Calculated properties

crystal  space group  system  method  E_surf [J m⁻²]
Cs4KVWO4F8(0 1 1)  Pmm2, no. 25  -  r2SCAN meta-GGA  0.22
PrPdSb(10-13)  P6_3/mmc, no. 194  -  r2SCAN meta-GGA  0.99
ZnBe3Te4(1 2 0)  Pmn2_1, no. 31  -  r2SCAN meta-GGA  0.36
NaZr6Ni3As7(0001)  P-6m2, no. 187  spin-unpolarized  r2SCAN meta-GGA  0.54
W3Te2Se4  C2/m  (100) surface  r²SCAN+rVV10  0.16
TaOI2(1 0 0)  C2/m, no. 12  -  r²SCAN+rVV10  0.14
HfZr4N6(1 3 0)  Cmcm, no. 63  -  r2SCAN meta-GGA  1.65
K2NbO3F(1 0 0)  I4mm, no. 107  -  r2SCAN meta-GGA  0.63
Bi4Te5S(4 0 -1)  Cm, no. 8  -  r²SCAN+rVV10  0.33
CaThBi2(0 0 1)  P4/mmm, no. 123  -  r2SCAN meta-GGA  0.56
Pa4Ge3(3 2 1)  I-43d, no. 220  -  DFT (PBEsol)  1.63
CsCuThSe3(0 2 1)  Cmcm, no. 63  -  r2SCAN meta-GGA  0.42